* gaseous Sn(acac)⁻, triplet, anion of: (acetylacetonato)tin: ωB97X-D3(BJ) (remark: a ground state's spin is unsure) zero-point energy 2.986 eV
* RuF5(ads) on Ru(0001): RPBE//rev-vdW-DF2 (remark: the same calculation in rev-vdW-DF2 missed its lab check) adsorption energy (negative if bound) -2.82 eV, formation energy (against Ru(s), HF(g) and H2(g)) 1.34 eV
* alpha-quartz SiO2 in P3221, C on O's site, net spin 1 μB at charge -1 and 0 μB at charge -2: HISS (remark: such values missed their lab check) vertical photoionization energy (electron release from charge -2) 4.28 eV, vertical emission energy if radiative (hole capture at charge -2) 4.70 eV
* alpha-AlF3 in R-3c, interstitial Ti: G0W0 from r2SCAN + r2SCAN relaxation energies (remark: a lower state may be missing; the guest may have taken a host atom's site; less sure for a partly filled d or f shell; an unsure finite-size correction; the carriers may be the host's own; a charge may not be stable; the host's gap may be too narrow; not converged with the cell's size; not checked against measurements) transition level above valence band (+4/+3) 2.78 eV
* amorphous In-Ga-Zn-O (In:Ga:Zn = 3:1:1), O atom (bonded to 2 In, 1 Ga and 1 Zn; to 2 In and 1 Ga without the defect; 3.25 Å from the defect) at interstitial H (charge -1; as a hydroxyl; nearest metals In at 2.7 Å, In at 2.7 Å, In at 2.9 Å, In at 3.0 Å and Ga at 3.0 Å): HSE06 on r2SCAN geometries (remark: such values missed their lab check; a learned potential made the glass; metals trap two of the electrons, and in HSE06 such forms are almost never as stable as charge +1) quadrupole coupling C_Q of ¹⁷O 3.81 MHz
* amorphous In-Ga-Zn-O (In:Ga:Zn = 4:1:1), In atom (neighbours O at 2.06, 2.10, 2.10, 2.11 and 2.45 Å; nearest metal Ga at 3.01 Å; 2.39 Å from the defect) at an O vacancy (charge +2; the missing O was bonded to 3 In and 1 Ga; nearest metals In at 2.2 Å, In at 2.3 Å, In at 2.4 Å, Ga at 2.4 Å and In at 3.1 Å): LAK ΔSCF on r2SCAN geometries (remark: not checked against measurements; a learned potential made the glass; without the cell's charged background, about 0.2 eV higher per unit of positive charge) core-level In 3d binding-energy shift (relative to its element's mean in the defect-free film) 0.65 eV
* amorphous InGaZnO4, O atom (bonded to 3 In; 3.17 Å from the defect) at an O vacancy holding two H (charge +2; as one H on metal and a hydroxyl; the missing O was bonded to 2 In and 1 Ga; nearest metals Ga at 1.8 Å, In at 2.1 Å, In at 3.0 Å, Ga at 3.7 Å and Ga at 3.7 Å): LAK on r2SCAN geometries (remark: such values missed their lab check; a learned potential made the glass; the sign means little, as η is near 1) quadrupole coupling C_Q of ¹⁷O -3.83 MHz
* gas-phase reaction Al(acac)I2 → Al(CH3)I2 + CH3C(O)CHCO, acac: acetylacetonate: r2SCAN-D4//PBE0-D3(BJ) (remark: not checked against measurements) reaction enthalpy at 298 K 352.1 kJ/mol
* Cl–Si(100)(2×1) with one Si–Cl bond per dimer atom, surface Si atom (bonded to Cl and 2 Si, and to O of the adsorbate; 1.9 Å below the adsorbate-free surface's top heavy atom) beside reacted CF3COOH (inserted into a surface Si-Si bond), coverage 0.85 × 10¹⁴ cm⁻²: r2SCAN ΔSCF on r2SCAN+rVV10 geometries (remark: other products may be lower) core-level Si 2p3/2 binding energy (from the vacuum level of the adsorbate-free surface, calibrated to one measured line) 106.57 eV, core-level Si 2p3/2 binding-energy shift (relative to the substrate's own line) 1.65 eV, initial-state part of the Si 2p3/2 shift (relative to the substrate's own line) 1.08 eV, final-state (screening) part of the Si 2p3/2 shift (relative to the substrate's own line) 0.57 eV
* hafnon (HfSiO4), substitutional titanium on the silicon site (Ti_{Si}): DD-RSH-CAM (remark: less sure for a partly filled d or f shell; this method missed its lab check) transition level above valence band (0/-1) 6.30 eV, transition level below conduction band (0/-1) 2.56 eV
* gaseous RuO3: PBE0-D3(BJ) dipole moment 0.00 D, HOMO energy -8.79 eV, calculated HOMO-LUMO gap 3.82 eV, zero-point energy 22.3 kJ/mol, standard entropy at 298 K 286 J/(mol K), harmonic wavenumber of the strongest infrared band 992 cm-1
* MgO in Fm-3m, substitutional germanium on the magnesium site (Ge_{Mg}), Δμi = 0 for all elements, relative to the elemental phases: HSE (remark: not checked against measurements) formation energy with Fermi level in mid gap 4.31 eV, most stable charge with Fermi level in mid gap 2 e, formation energy with Fermi level at valence band top (charge +2) -2.23 eV, formation energy with Fermi level at valence band top (charge 0) 5.88 eV